Computed values

Q: What does r²SCAN give for interstitial H in amorphous In-Ga-Zn oxide (In:Ga:Zn = 3:1:1) (charge -1, with H bonded to In at 1.87 Å, In at 1.91 Å, and 2.41 Å from the nearest O) (remark: a learned potential made the glass; this method's wavenumbers just missed their lab check)?
A: The highest harmonic wavenumber of H is 1436 cm-1 and the Bader charge of H is -0.44 e.

Q: What does r²SCAN give for V_O containing one H in amorphous In_2Ga_1Zn_1O_x (charge +1, with H bonded to Zn at 1.84 Å, Ga at 1.86 Å, In at 1.97 Å, and 2.46 Å from the nearest O) (remark: a learned potential made the glass; this method's wavenumbers just missed their lab check)?
A: The highest harmonic wavenumber of H is 1257 cm-1 and the Bader charge of H is -0.48 e.

Q: What does r²SCAN give for an O vacancy holding one H in amorphous InGaZnO4 (cooled at 270 K/ps) (charge +1, with H bonded to Ga at 1.71 Å, In at 1.97 Å, and 2.42 Å from the nearest O) (remark: a learned potential made the glass; this method's wavenumbers just missed their lab check)?
A: The highest harmonic wavenumber of H is 1595 cm-1 and the Bader charge of H is -0.50 e.

Task: estimate the r²SCAN result for interstitial H in amorphous In-Ga oxide (In:Ga = 3:1) (charge -1, with H bonded to In at 1.85 Å, In at 1.85 Å, and 2.51 Å from the nearest O) (remark: a learned potential made the glass; this method's wavenumbers just missed their lab check).
Answer: highest harmonic wavenumber of H 1622 cm-1 and Bader charge of H -0.41 e

Task: estimate the r²SCAN result for a single H substituting for one O in amorphous Ga–Zn oxide of composition Ga:Zn = 2:1 (q = +1, d(H–Ga) = 1.59 Å, d(H–Zn) = 1.92 Å, d_min(H···O) = 2.46 Å) (remark: a learned potential made the glass; this method's wavenumbers just missed their lab check).
Answer: highest harmonic wavenumber of H 1863 cm-1 and Bader charge of H -0.44 e

Q: What does r²SCAN give for V_O containing one H in amorphous In_1Ga_4Zn_1O_x (charge -1, H coordinated by 2 Ga (1.62 Å, 2.15 Å), nearest-neighbour O of H at 2.58 Å) (remark: a learned potential made the glass; this method's wavenumbers just missed their lab check)?
A: The highest harmonic wavenumber of H is 1623 cm-1 and the Bader charge of H is -0.48 e.

Task: estimate the r²SCAN result for interstitial H in amorphous In-Ga oxide (In:Ga = 1:5) (charge -1, with H bonded to Ga at 1.53 Å, and 2.33 Å from the nearest O) (remark: a learned potential made the glass; this method's wavenumbers just missed their lab check).
Answer: highest harmonic wavenumber of H 2065 cm-1 and Bader charge of H -0.36 e

Q: What does r²SCAN give for an O vacancy holding one H in amorphous In-Ga-Zn oxide (In:Ga:Zn = 1:1:4) (charge +1, with H bonded to Ga at 1.68 Å, Zn at 1.73 Å, and 2.79 Å from the nearest O) (remark: a learned potential made the glass; this method's wavenumbers just missed their lab check)?
A: The highest harmonic wavenumber of H is 1523 cm-1 and the Bader charge of H is -0.44 e.

Q: What does r²SCAN give for a single H substituting for one O in amorphous In–Ga oxide of composition In:Ga = 1:1 (Ga–H configuration (1.56 Å), 2.77 Å between H and the closest O, charge state q = -1) (remark: a learned potential made the glass; this method's wavenumbers just missed their lab check)?
A: The highest harmonic wavenumber of H is 1880 cm-1 and the Bader charge of H is -0.40 e.

Task: estimate the r²SCAN result for a single H substituting for one O in amorphous In–Zn oxide of composition In:Zn = 1:1 (charge -1, H coordinated by 2 Zn (1.74 Å, 1.78 Å), nearest-neighbour O of H at 2.52 Å) (remark: a learned potential made the glass; this method's wavenumbers just missed their lab check).
Answer: highest harmonic wavenumber of H 1189 cm-1 and Bader charge of H -0.46 e

Task: estimate the r²SCAN result for an O vacancy holding one H in amorphous In-Ga-Zn oxide (In:Ga:Zn = 1:3:2) (charge +1, with H bonded to Zn at 1.66 Å, In at 2.07 Å, and 2.76 Å from the nearest O) (remark: a learned potential made the glass; this method's wavenumbers just missed their lab check).
Answer: highest harmonic wavenumber of H 1411 cm-1 and Bader charge of H -0.44 e

Q: What does r²SCAN give for an O vacancy holding one H in amorphous In-Ga oxide (In:Ga = 1:2) (charge -1, with H bonded to Ga at 1.68 Å, Ga at 1.72 Å, and 2.47 Å from the nearest O) (remark: a learned potential made the glass; this method's wavenumbers just missed their lab check)?
A: The highest harmonic wavenumber of H is 1724 cm-1 and the Bader charge of H is -0.47 e.

Q: What does r²SCAN give for V_O containing one H in amorphous In_3Ga_2Zn_1O_x (charge +1, H coordinated by 2 In (1.87 Å, 1.97 Å), nearest-neighbour O of H at 2.55 Å) (remark: a learned potential made the glass; this method's wavenumbers just missed their lab check)?
A: The highest harmonic wavenumber of H is 1493 cm-1 and the Bader charge of H is -0.46 e.

Q: What does r²SCAN give for an O vacancy holding one H in amorphous In-Zn oxide (In:Zn = 1:2) (charge -1, with H bonded to Zn at 1.60 Å, Zn at 1.71 Å, and 2.63 Å from the nearest O) (remark: a learned potential made the glass; this method's wavenumbers just missed their lab check)?
A: The highest harmonic wavenumber of H is 1732 cm-1 and the Bader charge of H is -0.47 e.

Task: estimate the r²SCAN result for H interstitial in amorphous In-Ga-Zn-O (In:Ga:Zn = 1:2:1) (q = -1, d(H–Zn) = 1.69 Å, d(H–Ga) = 1.88 Å, d_min(H···O) = 2.47 Å) (remark: a learned potential made the glass; this method's wavenumbers just missed their lab check).
Answer: highest harmonic wavenumber of H 1349 cm-1 and Bader charge of H -0.48 e

Q: What does r²SCAN give for V_O containing one H in amorphous In_2Ga_1Zn_3O_x (charge -1, H coordinated by 2 In (1.97 Å, 1.97 Å), nearest-neighbour O of H at 2.57 Å) (remark: a learned potential made the glass; this method's wavenumbers just missed their lab check)?
A: The highest harmonic wavenumber of H is 1369 cm-1 and the Bader charge of H is -0.48 e.

Task: estimate the r²SCAN result for H interstitial in amorphous In-Ga-O (In:Ga = 2:1) (Ga–H configuration (1.60 Å), 2.45 Å between H and the closest O, charge state q = -1) (remark: a learned potential made the glass; this method's wavenumbers just missed their lab check).
Answer: highest harmonic wavenumber of H 1728 cm-1 and Bader charge of H -0.44 e

Task: estimate the r²SCAN result for V_O containing one H in amorphous In_2Ga_3Zn_1O_x (q = -1, d(H–Ga) = 1.62 Å, d(H–In) = 2.27 Å, d_min(H···O) = 2.55 Å) (remark: a learned potential made the glass; this method's wavenumbers just missed their lab check).
Answer: highest harmonic wavenumber of H 1615 cm-1 and Bader charge of H -0.48 e

Task: estimate the r²SCAN result for V_O containing one H in amorphous In_1Ga_1Zn_2O_x (charge -1, H coordinated by 2 Zn (1.70 Å, 1.75 Å), nearest-neighbour O of H at 2.58 Å) (remark: a learned potential made the glass; this method's wavenumbers just missed their lab check).
Answer: highest harmonic wavenumber of H 1339 cm-1 and Bader charge of H -0.42 e

Q: What does r²SCAN give for V_O containing one H in amorphous In_3Ga_1Zn_2O_x (q = +1, d(H–Zn) = 1.66 Å, d(H–In) = 2.02 Å, d_min(H···O) = 2.58 Å) (remark: a learned potential made the glass; this method's wavenumbers just missed their lab check)?
A: The highest harmonic wavenumber of H is 1526 cm-1 and the Bader charge of H is -0.48 e.

Q: What does r²SCAN give for a single H substituting for one O in amorphous In–Zn oxide of composition In:Zn = 2:1 (charge +1, H coordinated by 2 In (1.88 Å, 2.00 Å), nearest-neighbour O of H at 2.78 Å) (remark: a learned potential made the glass; this method's wavenumbers just missed their lab check)?
A: The highest harmonic wavenumber of H is 1402 cm-1 and the Bader charge of H is -0.43 e.

Q: What does r²SCAN give for an O vacancy holding one H in amorphous In-Zn oxide (In:Zn = 1:5) (charge +1, with H bonded to Zn at 1.71 Å, Zn at 1.75 Å, and 2.89 Å from the nearest O) (remark: a learned potential made the glass; this method's wavenumbers just missed their lab check)?
A: The highest harmonic wavenumber of H is 1368 cm-1 and the Bader charge of H is -0.46 e.